Simulation summary

Calculations on a C atom (in C3H7Cl2Si; bonded to 2 H and 2 C) of reacted Si(nPr)Cl3 (split into C3H7Cl2Si (on Ru) and Cl (on Ru)) on adsorbate-free Ru (0001) facet (surface coverage 0.99 nm⁻²) with r²SCAN ΔSCF on r²SCAN+rVV10 geometries (remark: its lab check passed, but had no case like this; other products may be lower) yield a binding energy of the C 1s photoemission line (zero at the Fermi level, calibrated using one measured line) of 284.51 eV.